Calculated properties

According to HSE06, the (1 0 0) face of ordered Sn0.5Ge0.25Si0.25 (Ama2) (8.5 Å film, hydrogen-capped) has an ionization potential of 4.8 eV.

At the HSEsol level, the (11-20) face of MgBe2P2 (P-3m1) (9.1 Å film) shows an ionization potential of 5.2 eV.

According to r2SCAN+D3(BJ), a sheet of VPt3S2Se6 (Pm) (1 layer) has an ionization potential of 5.5 eV.

According to PBEsol+D3, the (0 1 0) face of CaAuBiSe3 (P2_1/m) (8.1 Å film) has an ionization potential of 5.0 eV.

According to TASK, the (11-20) surface of WC-type HfS (P-6m2) (6.7 Å film) has an ionization potential of 2.7 eV.

At the HSE06 level, the (010) surface of InAlPSb (Cc) (17.0 Å film) shows an ionization potential of 5.3 eV.

At the HSE06 level, the (0 1 0) face of Sc2Ga3AlN6 (Cmmm) (12.8 Å film) shows an ionization potential of 4.3 eV.

According to SCAN+rVV10, an ultrathin sheet of Sn3GeS4Se4 has an ionization potential of 6.3 eV.

At the LDA level, the (100) surface of InAl2As3 (Pmn21) (8.2 Å film) shows an ionization potential of 5.5 eV.

According to HSE06, the (11-20) surface of Cs2SiH6 (P-3m1) (5.7 Å film) has an ionization potential of 4.0 eV.

According to HISS, a sheet of Sn2ZnO3 (Pmmn) (2 layers) has an ionization potential of 5.1 eV.

According to r2SCAN+D3(BJ)-ATM, the (0 1 0) face of double perovskite Ca2MgWO6 (11.1 Å film) has an ionization potential of 5.8 eV.

According to BEEF-vdW, the (0 1 0) face of ordered PbSe0.5Te0.5 (C2/m) (4.4 Å film) has an ionization potential of 5.0 eV.

According to PBEsol, the (1 0 0) face of InGa2P3 (C2/m) (6.0 Å film) has an ionization potential of 4.4 eV.

According to vdW-DF-C09, the (1 0 0) face of orthorhombic perovskite ZnGeO3 (10.1 Å film) has an ionization potential of 6.5 eV.

At the optB88-vdW level, an ultrathin sheet of Pb2CdO2Cl2 (C2/m) (1 layer) shows an ionization potential of 6.1 eV.

At the TASK level, an ultrathin sheet of TaO2I (Cmcm) (1 layer) shows an ionization potential of 5.8 eV.

According to PBEsol, the (1 0 0) face of AlBP2 (Pmn2_1) (8.6 Å film) has an ionization potential of 5.3 eV.

According to HSE06, the (0 1 0) face of CdZnSeTe (Cc) (17.2 Å film) has an ionization potential of 5.9 eV.

According to mBEEF, a sheet of TiSn2S2Se4 (C2/m) (1 layer) has an ionization potential of 6.2 eV.

At the PBEsol level, the (1 0 0) face of NaLi2AgI4 (I-42m) (6.6 Å film) shows an ionization potential of 5.8 eV.

At the r2SCAN level, the (1 0 0) face of ordered Mg0.5Hg0.5Te (Pmn2_1) (11.5 Å film) shows an ionization potential of 5.5 eV.

At the SG4 level, the (1 0 0) face of ordered Cd0.8Zn0.2S (Imm2) (4.0 Å film) shows an ionization potential of 5.9 eV.

At the HSE06 level, the (0 1 0) face of NaCdAs (Pnma) (8.9 Å film) shows an ionization potential of 4.1 eV.